Computed values

## Li₂BiNbO₆ (R3̄)
PBE results
density: 5.910 g cm⁻³
mean NN distance: 1.986 Å
a: 5.265 Å
c-axis lattice parameter: 14.46 Å
Bi-site bond length averaged over the 6 nearest neighbours: 2.135 Å

## Cd₂GaIn₃O₈ (R3̄m)
PBEsol+U results
theoretical min. direct gap: 0.989 eV

## TiW3N2 (Imm2)
LAK results
remark: doubtful: it includes the strain energy of another functional's geometry
E_f: -0.45 eV/atom

## In2AlN3 (I-4m2)
PBEsol+D3 results
mh* (harmonic average over directions): 0.146 mₑ

## LaSO (Cmce), (001) biaxial strain, ε = -0.75%
PET-OMAD-S (machine-learned potential) results
strain energy per atom: 0.931 meV/atom
mean in-plane stress (negative in compression): -1.006 GPa

## ordered Cd₀.₅Zn₀.₅Te (P3m1)
PBE results
theoretical electronic band gap: 0.62 eV

## ZrGeSi₂O₈ (P3)
PBE results
remark: doubtful
mh* (harmonic average over directions): 2.563 mₑ

## thortveitite-type copper pyroarsenate
PBE+D3(BJ) results
remark: not the ground state
magnetization M: 0.17 μB per atom

## Ti2YScO6 (P3m1), at 6 GPa
PBE results
magnetization M: 0.20 μB per atom

## Ag2Cu2Al (I4mm), -2.4% biaxial strain in the (001) plane
r²SCAN+rVV10 results
theoretical electronic band gap: 0.00 eV

## HfTaSi₂ (P4/mmm)
MACE-MPA-0 (machine-learned potential) results
frequency of the lowest Γ-point optical mode (negative values denote imaginary frequencies): 58.47 cm⁻¹

## HfZrW4 (F-43m), +4.5% biaxial strain in the (001) plane
PW91 results
electronic density of states near the Fermi level (within about 0.2 eV): 0.489 states/eV per atom

## Ag₃CuPd₂Sn₂ (Amm2)
PBEsol results
density: 10.49 g cm⁻³
mean NN distance: 2.791 Å
a: 4.577 Å
cell parameter along the b axis: 5.908 Å
c-axis lattice parameter: 9.799 Å
Pd-site bond length averaged over the 12 nearest neighbours: 2.863 Å

## NbSnO₄ (P2/c)
PBE results
theoretical electronic band gap: 0.00 eV

## Mo4Te3 (R-3m), +1.6% biaxial strain in the (0001) plane, other dimensions held
PBE results
electronic density of states near the Fermi level (within about 0.2 eV): 0.734 states/eV per atom
strain energy per atom: 6.177 meV/atom
mean in-plane stress (negative in compression): 3.304 GPa

## ordered In₀.₅Al₁.₅O₃ (R3̄), using the GaAl₃O₆ cell parameters
r2SCAN results
frequency of the lowest Γ-point optical mode (negative values denote imaginary frequencies): 125.0 cm⁻¹
average high-frequency dielectric constant: 3.171
zero-frequency electronic refractive index (directional average): 1.781
birefringence (ne − no): -0.075